When an O atom (bonded to 1 In and 2 Ga; 2.98 Å from the defect) at interstitial H (charge -1; as a hydroxyl; nearest metals Zn at 2.3 Å, Ga at 2.3 Å, In at 2.5 Å, Ga at 2.8 Å and Ga at 3.0 Å) in amorphous In-Ga-Zn-O (In:Ga:Zn = 1:4:1) is calculated with r2SCAN (remark: such values missed their lab check; a learned potential made the glass; metals trap two of the electrons, and in HSE06 such forms are almost never as stable as charge +1), the C_Q(¹⁷O) is 4.91 MHz and the quadrupolar asymmetry is 0.43.
When an O atom (bonded to 1 In and 2 Ga; 3.84 Å from the defect) at interstitial H (charge -1; as H on metal; nearest metals Ga at 1.5 Å, Ga at 2.3 Å, Ga at 2.9 Å, Ga at 3.3 Å and In at 3.4 Å) in In-Ga-O in the amorphous phase (In:Ga at. ratio 1:5) is calculated with LAK on r²SCAN geometries (remark: such values missed their lab check; a learned potential made the glass; usually not the lowest form at this charge), the C_Q(¹⁷O) is 5.12 MHz.
When an O atom (bonded to 2 In and 1 Ga; 1.84 Å from the defect) at interstitial H (charge -1; as a hydroxyl; nearest metals In at 2.6 Å, In at 2.8 Å, In at 2.8 Å, In at 2.8 Å and Ga at 2.8 Å) in In-Ga-O in the amorphous phase (In:Ga at. ratio 2:1) is calculated with r2SCAN (remark: such values missed their lab check; a learned potential made the glass; metals trap two of the electrons, and in HSE06 such forms are almost never as stable as charge +1; includes a lasting rearrangement of the glass), the C_Q(¹⁷O) is 3.95 MHz and the quadrupolar asymmetry is 0.46.
When an O atom (bonded to 2 In and 2 Zn; 2.98 Å from the defect) at an O vacancy holding two H (charge +2; as one H on metal and a hydroxyl; the missing O was bonded to 4 Zn; nearest metals Zn at 1.9 Å, Zn at 1.9 Å, Zn at 2.0 Å, Zn at 2.0 Å and Ga at 3.6 Å) in amorphous In-Ga-Zn-O (In:Ga:Zn = 5:1:6) is calculated with HSE06 on r²SCAN geometries (remark: such values missed their lab check; a learned potential made the glass), the C_Q(¹⁷O) is -2.00 MHz.
We ran LAK on r²SCAN geometries on an O atom (bonded to 3 In and 1 Zn; 2.84 Å from the defect) at interstitial H (charge -1; as H on metal; nearest metals In at 1.9 Å, In at 2.0 Å, Zn at 2.9 Å, In at 3.1 Å and In at 3.1 Å) in In-Zn-O in the amorphous phase (In:Zn at. ratio 2:1) (remark: such values missed their lab check; a learned potential made the glass; usually not the lowest form at this charge) and found that its C_Q(¹⁷O) is -3.06 MHz.
When an O atom (bonded to 3 In at 2.03 to 2.11 Å) in In-Zn-O in the amorphous phase (In:Zn at. ratio 5:1) (defect-free quenched configuration #5) is calculated with r²SCAN with semicore states (remark: such values missed their lab check; a learned potential made the glass), the C_Q(¹⁷O) is 2.78 MHz.
We ran HSE06 on r²SCAN geometries on an O atom (bonded to 3 In and 1 Zn; 3.56 Å from the defect) at an O vacancy with one H 2.6 Å away (charge -1; as H on metal; the missing O was bonded to 3 In; the metals nearest to the vacant site are In at 1.9 Å, In at 2.2 Å, In at 2.3 Å, In at 2.9 Å and Zn at 3.2 Å) in amorphous In-Ga-Zn-O (In:Ga:Zn = 10:1:1) (remark: such values missed their lab check; a learned potential made the glass; it may ionize in a larger cell; metals trap two of the electrons, and in HSE06 such forms are almost never as stable as charge +1) and found that its C_Q(¹⁷O) is 3.63 MHz.
We ran HSE06 on r²SCAN geometries on an O atom (of a hydroxyl; neighbours Zn at 2.07 Å (which has 4 O), In at 2.22 Å (6 O), In at 2.35 Å (6 O); H at 0.974 Å; 0.97 Å from the defect) at interstitial H (charge +1; as a hydroxyl; nearest metals Zn at 2.4 Å, In at 2.5 Å, Zn at 2.5 Å, In at 2.6 Å and Zn at 3.0 Å) in In-Zn-O in the amorphous phase (In:Zn at. ratio 1:3) (remark: such values missed their lab check; a learned potential made the glass) and found that its C_Q(¹⁷O) is -5.59 MHz and its quadrupolar asymmetry is 0.44.
When an O atom (bonded to 4 Zn; 2.91 Å from the defect) at an O vacancy (charge 0; the missing O was bonded to 1 Ga and 3 Zn; nearest metals Zn at 1.6 Å, Ga at 1.6 Å, Zn at 1.8 Å, Ga at 3.0 Å and Zn at 3.0 Å) in amorphous Ga-Zn oxide (Ga:Zn = 1:1) is calculated with r2SCAN (remark: such values missed their lab check; a learned potential made the glass), the C_Q(¹⁷O) is 3.11 MHz and the quadrupolar asymmetry is 0.52.
We ran LAK on r²SCAN geometries on an O atom (bonded to 2 In and 1 Ga; to 3 In and 1 Ga without the defect; 2.07 Å from the defect) at an O vacancy (charge +2; the missing O was bonded to 2 In and 2 Ga; nearest metals Ga at 2.3 Å, In at 2.4 Å, Ga at 2.4 Å, In at 2.4 Å and Ga at 3.3 Å) in In-Ga-O in the amorphous phase (In:Ga at. ratio 1:2) (remark: such values missed their lab check; a learned potential made the glass) and found that its C_Q(¹⁷O) is 3.67 MHz.
We ran LAK on r²SCAN geometries on an O atom (bonded to 2 Ga and 1 Zn at 1.83 to 1.93 Å) (the lower in coupling of 2 such) in Ga-Zn-O in the amorphous phase (Ga:Zn at. ratio 1:2) (defect-free quenched configuration #3) (remark: such values missed their lab check; a learned potential made the glass) and found that its C_Q(¹⁷O) is 4.24 MHz.
When an O atom (bonded to 3 In and 1 Ga; 3.04 Å from the defect) at interstitial H (charge +1; as a hydroxyl; nearest metals In at 2.7 Å, In at 2.7 Å, In at 2.8 Å, In at 2.9 Å and In at 3.0 Å) in amorphous In-Ga oxide (In:Ga = 3:1) is calculated with r2SCAN (remark: such values missed their lab check; a learned potential made the glass; includes a lasting rearrangement of the glass), the C_Q(¹⁷O) is 3.57 MHz and the quadrupolar asymmetry is 0.39.